Computed values

compound	space group	system	functional	result
MgRuO$_{4}$ (magnesium ruthenium oxide)	P2/c	-	r2SCAN	crystallographic density D$_{x}$ 4.91 g/cm3; E$_{compound}$ − E$_{competing}$ phases 42 meV atom⁻¹; E$_{coh}$ 4.82 eV per atom
PdTe2	P-3m1	-	G0W0@r2SCAN	inelastic lifetime τ of 2 eV electrons in the G0W0 approximation 4.0 fs; G₀W₀ IMFP for 2 eV electrons 2.6 nm; G₀W₀ IMFP for 5 eV electrons 2.5 nm; quasihole lifetime at 2 eV from one-shot GW 8.6 fs; hole IMFP at 2 eV (G0W0) 6.1 nm
Tl2O3	Ia-3	(111) surface	r2SCAN+rVV10	surface energy γ 0.84 J/m2
Ag$_{2}$O$_{3}$ (silver oxide)	Fdd2	-	r2SCAN	κ$_{ph}$,a (300 K, r2SCAN BTE) 33.46 W/(m·K); lattice thermal conductivity along the b axis at 300 K (BTE, r2SCAN) 24.16 W/(m·K); lattice thermal conductivity κ$_{L}$ in the c direction at 300 K from the phonon BTE with the r2SCAN functional 12.96 W/(m·K); mean free path above which phonons carry half of the heat at 300 K (Boltzmann transport, r²SCAN) 84.2 nm; Tr(κ$_{L}$)/3 of the isotopically pure material at 300 K (BTE, r2SCAN functional) 23.94 W/(m·K); fractional four-phonon contribution to the inverse lifetime of heat-carrying phonons at 300 K from Boltzmann transport theory at the r2SCAN level 5.7 %